Calculated properties

Formula & Case & Functional & Remark & Formation energy at the most stable site (charge -1, as a hydroxyl beside two trapped electrons) [eV] \\
\hline
interstitial H in amorphous In-Ga-Mg oxide (In:Ga:Mg = 1:1:1) & 154-atom sample no. 2, Fermi level at the conduction band minimum, against ½H2 & DFT-HSE06 & a learned potential made the glass; not checked against measurements; includes a lasting rearrangement of the glass & -0.15 \\